crystal; space group; system; measured; method; remark; result
MnAgZn; P4/nmm, #129; Mn_Zn×, supercell of 24 atoms; -; PBEsol; doubtful; "density of states within about 0.4 eV of the Fermi level 0.589 states/eV per atom; spin polarisation near the Fermi level 2.25 %; net spin moment of the cell 3.987 μB; largest spin moment on one atom 3.372 μB"
lacroixite (NaAlPO₄F); -; Oᵢ×, 48-atom host supercell, chemical potentials taken from the elemental phases; -; HSE06; -; formation energy 2.5 eV
(1 0 0)-oriented LaPdGa₂Si surface; Imm2, #44; 4.2 Å thin film; -; r2SCAN; -; density of states within about 0.2 eV of the Fermi level 0.505 states/eV per atom
LiFePb2O6; R3; neutral Li vacancy, 40-atom cell; -; r2SCAN; -; "mean outward shift of the defect site's first shell of neighbours 0.096 Å; largest shift of a host atom 0.187 Å"
ScAlN2; Pmc21; -; -; r2SCAN; doubtful: it relaxed to a cell whose proportions differ from the given one's by over 8%; bulk modulus 159 GPa
NiAs-type aluminum arsenide; P6₃/mmc, #194; Re_Al, 1 out of 36; -; rev-vdW-DF2; doubtful; density of states within about 0.4 eV of the Fermi level 0.308 states/eV per atom
(0 0 1)-oriented Cu₇GaAl₄ surface; P-1, #2; 19.0 Å thin film; -; HSE06; -; density of states within about 0.2 eV of the Fermi level 0.244 states/eV per atom
(1 0 0)-oriented SnPtO₄ surface; Cmmm, #65; 13.1 Å thin film; -; HSE06; -; computed smallest direct gap 1.344 eV
(11-20)-oriented NaLi₄NBr₂ surface; R-3m, #166; 9.5 Å thin film; -; r2SCAN+D3(BJ)-ATM; -; ionization potential 3.4 eV
barium tin oxide (BaSnO₃); R-3, #148; (11-20)-oriented surface, 8.5 Å thin film; BaSnO3 (Pm-3m): electron affinity = 3.91 eV; HSE06; -; electron affinity 2.5 eV
Co2NiAgAl4; Cmmm; (100) surface, 6.0 Å film; -; PBEsol; -; density of states within about 0.2 eV of the Fermi level 0.526 states/eV per atom
Ba₅Bi₂OSe; P4/mmm, #123; Sb_Se, 1 out of 4; -; SCAN; doubtful: it includes the strain energy of another functional's geometry; substitution energy 2.5 eV
CdHg₆SeTeS₅; Cm, #8; -; -; PET-OMat-S+D3(BJ) (machine-learned potential); -; volume 27 Å³/atom
(1 1 0)-oriented Mg₂SeTe surface; P4/mmm, #123; 8.6 Å thin film; -; mBEEF; -; ionization potential 5.6 eV
(0 1 0)-oriented Ge₂Sb₂SeTe₄ surface; Cm, #8; 8.9 Å thin film; -; PBEsol; -; electron affinity 4.6 eV
(10-10)-oriented Y₃PtIn₃Sn₂ surface; P-62m, #189; 19.5 Å thin film; -; HSE06; doubtful: it includes the strain energy of another functional's geometry; surface energy 0.7 J/m2